First-principles data

Q: What does ωB97M-V/SMD//B3LYP-D4 with no outer waters give for [YF3(OH)(H2O)2]- (solvent: water) (distorted octahedral, singlet)?
A: The lowest Wiberg bond order from Y to F is 0.51, the highest Wiberg bond order from Y to F is 0.56, the Wiberg bond order from Y to hydroxide is 0.61 and the Wiberg bond order from Y to water is 0.25.